First-principles data

| Compound | System | Functional | Remark | Result |
|---|---|---|---|---|
| (2×1) Si(100) with one chlorine atom chemisorbed on each atom of the surface dimers | etch step (*Si)2(*SiCl)SiCl + H2O(g) → (*Si)2(*SiCl)Si(OH) + HCl(g) (H2O replacing Cl), 1.18 nm² supercell | HSE06-D3(BJ)//r2SCAN+rVV10 | its k-points omit Γ, so the gap may be too wide | calculated Eg of the thin slab before reaction, surface states included 1.96 eV; highest occupied orbital energy of the initial slab on the absolute vacuum scale -6.54 eV; energy of the lowest unoccupied state of the initial slab, referenced to vacuum -4.58 eV; calculated transition-state bandgap of the thin slab with surface states 1.95 eV; calculated thin-slab band gap including surface states after the reaction step and removal of any gaseous product 1.94 eV; vacuum-aligned highest occupied level of the product slab, free of gaseous products -6.34 eV |
| (0001) face of beta-Si3N4 carrying 6.0 NH2 and 6.0 NH groups per square nanometer | etch step (*N)2(*NH)SiF + H2S(g) → (*N)2SiF(SH)···*NH2 (H2S adding across the Si-N back bond (to *NH)), 1.50 nm² supercell | HSE06-D3(BJ)//r2SCAN+rVV10 | - | calculated Eg of the thin slab before reaction, surface states included 4.30 eV; highest occupied orbital energy of the initial slab on the absolute vacuum scale -5.05 eV; energy of the lowest unoccupied state of the initial slab, referenced to vacuum -0.74 eV; calculated E_gap (thin slab, incl. surface states, products adsorbed) 4.41 eV |
| α-cristobalite SiO2(101) at a single-silanol coverage of 4.9 groups/nm² | etch step (*O)2SnF2 + H2O(g) → (*O)SnF2(OH) + *OH (H2O breaking the Sn-O back bond; once the site has reacted with 1 HF; Sn in place of the reacting Si atom; the site also has a dative bond to *OH), 1.63 nm² supercell | HSE06-D3(BJ)//r2SCAN+rVV10 | the saddle covers only part of the step | calculated transition-state bandgap of the thin slab with surface states 6.79 eV |